Compound  Symmetry  Functional  Electronic permittivity by r2SCAN  expt.
monoclinic NaH₂BS₃O₁₂  C2  DFT (r2SCAN)  2.01  -
orthorhombic BaSrPtH₆  Aea2  DFT (r2SCAN)  6.75  -
tetragonal MgZn₃Te₄  I4̄2m  DFT (r2SCAN)  7.00  -
triclinic calcium azide  P1̄  DFT (r2SCAN)  2.51  -
monoclinic Y(OH)F₂·H₂O  P2₁/c  DFT (r2SCAN)  2.59  -
tetragonal RhNbO₄  P4̄2₁m  DFT (r2SCAN)  8.74  -
rhombohedral barium fluorosilicate  R3̄m  DFT (r2SCAN)  2.16  -
rhombohedral K₄BeSb₂  R3̄m  DFT (r2SCAN)  4.39  -
KTl3Cl4  Pm-3m  DFT (r2SCAN)  3.77  -
LaRhO3  Pnma  DFT (r2SCAN)  9.74  -
trigonal PbTh₂O₄F₂  P3̄m1  DFT (r2SCAN)  4.08  -
monoclinic BaBiF₆  C2  DFT (r2SCAN)  3.09  -
cubic Hg₄SeF₆  Fd3̄m  DFT (r2SCAN)  4.20  -
tetragonal barium molybdate  -  DFT (r2SCAN)  3.38  -
BiTeI  P3m1  DFT (r2SCAN)  10.47  electronic permittivity 19 (in the basal plane)
rhombohedral NaTa(BO₃)₂  R3̄  DFT (r2SCAN)  3.24  -